Ti6Se5O (P-62m) was studied in HSE06 (remark: doubtful: the cell and its end members may not have kept one structure), where its mixing enthalpy with respect to P-6m2 TiO and P-6m2 TiSe equals 180.3 meV atom⁻¹. Ti2SeO (P-62m) was studied in PBEsol (remark: doubtful: the cell and its end members may not have kept one structure), where its mixing enthalpy with respect to P-6m2 TiO and P-6m2 TiSe equals 466.5 meV atom⁻¹.